First-principles data

GGA-PBE predicts that Zr2TiSiO8 (space group I-4m2) has an a-axis lattice constant of 6.769 Å, a lattice parameter c of 6.225 Å, a density ρ of 4.498 g/cm3 and a mean NN distance of 1.797 Å. r²SCAN predicts that GeSiO4 (space group P-3m1) has an a-axis lattice constant of 5.396 Å, a lattice parameter c of 8.915 Å, a density ρ of 2.433 g/cm3 and a mean NN distance of 1.647 Å. GGA-PBE gives CoAg (space group Cmmm) an a-axis lattice constant of 2.814 Å, a cell length b of 4.523 Å, a lattice parameter c of 4.636 Å, a density ρ of 9.389 g/cm3, a mean NN distance of 2.663 Å and a minimum nearest-neighbour distance for Ag of 2.663 Å. GGA-PBEsol gives TaNb4N5 (space group Amm2) ((010)-plane biaxial strain: +1.6%) an a-axis lattice constant of 2.905 Å, a cell length b of 2.906 Å, a lattice parameter c of 25.80 Å, a density ρ of 9.494 g/cm3, a mean NN distance of 2.228 Å and a minimum first-shell distance around Ta of 2.223 Å. GGA-PBEsol predicts that TaSbO5 (space group I4mm) has an a-axis lattice constant of 5.283 Å, a lattice parameter c of 9.235 Å, a density ρ of 4.930 g/cm3, a mean NN distance of 1.894 Å, a minimum first-shell distance around Sb of 1.910 Å and a first-shell Sb bond distance (max.) of 1.915 Å. GGA-PBE gives In5PAs2Sb2 (space group R3m) (at 1 GPa) an a-axis lattice constant of 4.434 Å, a lattice parameter c of 54.45 Å, a density ρ of 5.365 g/cm3, a mean NN distance of 2.683 Å, a minimum first-shell distance around In of 2.562 Å and a first-shell In bond distance (max.) of 2.847 Å. GGA-PBEsol gives GeSi3 (space group R3m) (4 GPa) an a-axis lattice constant of 3.835 Å, a lattice parameter c of 18.77 Å, a density ρ of 3.269 g/cm3, a mean NN distance of 2.334 Å, a minimum first-shell distance around Si of 2.320 Å and a first-shell Si bond distance (max.) of 2.375 Å. rev-vdW-DF2 gives a 2D sheet of SnGeS2 (uniaxial strain of +1.5% in the sheet plane, transverse to the shortest primitive vector) an a-axis lattice constant of 3.838 Å, a cell length b of 4.377 Å, a mean NN distance of 2.500 Å, a vertical distance between the top and bottom atoms of 8.254 Å, a minimum first-shell distance around Sn of 2.622 Å and a first-shell Sn bond distance (max.) of 2.667 Å.